{"formula": "orthorhombic Hf3MoN2", "sg": "Imm2", "xc": "MACE-MPA-0 (machine-learned potential)", "formation energy [eV atom⁻¹]": -1.07}
{"formula": "cubic IrCoAgAl", "sg": "F-43m", "xc": "DFT-PBE", "V/N [Å^3/atom]": 14.2}
{"formula": "trigonal Hf2ZrS5Se", "sg": "P3m1", "case": "(0001)-plane biaxial strain: -0.75%", "xc": "MACE-MPA-0+D3(BJ) (machine-learned potential)", "energy relative to the unstrained structure [meV per atom]": 1.339, "avg. in-plane stress (+ = tension) [GPa]": -1.313}
{"formula": "ordered ZrS1.25Se0.75", "case": "nanosheet, +1.6% equibiaxial in-plane strain", "xc": "RPBE", "orientationally averaged effective hole mass (harmonic average) [m_e]": 0.204}
{"formula": "orthorhombic AlCoPtNi", "sg": "Pmmm", "case": "ε_[001] = -2%, uniaxial", "xc": "DFT-PBEsol", "net spin moment [μB per atom]": 0.41}
{"formula": "rhombohedral Li2GeMoO6", "sg": "R-3", "xc": "rSCAN", "remark": "doubtful", "me* [m_e]": 1.60}
{"formula": "ZrMoO5", "sg": "I4mm", "case": "at 5 GPa", "xc": "optB88-vdW", "V/N [Å^3/atom]": 18.9}
{"formula": "orthorhombic Cu3Al", "sg": "Pmmn", "xc": "EAM (force field)", "V/N [Å^3/atom]": 11.7}
{"formula": "Ti2SiGe", "sg": "P-6m2", "case": "+2% biaxial strain in the (11-20) plane", "xc": "rSCAN", "V/N [Å^3/atom]": 17.6}
{"formula": "ScGaN2", "sg": "P4/mmm", "case": "-0.8% uniaxial strain along [100]", "xc": "DFT-PBEsol", "V/N [Å^3/atom]": 10.4}
{"formula": "tetragonal Bi2IrCoO6", "sg": "P4mm", "xc": "MACE-MPA-0 (machine-learned potential)", "remark": "doubtful: it relaxed to a cell whose proportions differ from the given one's by over 8%", "lowest optical-branch frequency at the BZ center (negative for an imaginary mode) [cm^-1]": -114.4}
{"formula": "β-Ge3N4", "sg": "P63/m", "xc": "DFT-PBE", "formation energy [eV atom⁻¹]": -0.06, "lab value": "Ge3N4 (phase not stated): formation enthalpy -61.9 kJ/mol (298 K)"}
{"formula": "tetragonal Ba3SnTi2O9", "sg": "P4/mmm", "xc": "AM05", "me* [m_e]": 0.64}
{"formula": "cubic SnZrO3", "sg": "Pm-3m", "case": "under 5 GPa pressure", "xc": "DFT-PBEsol", "bulk elastic modulus [GPa]": 191}
{"formula": "tetragonal ordered W0.75Mo0.25O3", "sg": "P4/mmm", "case": "(001)-plane biaxial strain: -1%", "xc": "DFT-PBEsol", "V/N [Å^3/atom]": 13.5}
{"formula": "tetragonal ThCr2Si2", "sg": "I4/mmm", "xc": "PET-OMat-S (machine-learned potential)", "remark": "without LO-TO splitting", "top zone-centre optical mode [cm^-1]": 373}